{"compound": "alpha-Np", "system": "(0 0 1) surface, top layer Np, then Np and Np", "method": "r2SCAN meta-GGA", "directionally averaged tensile surface stress [N/m]": 3.2}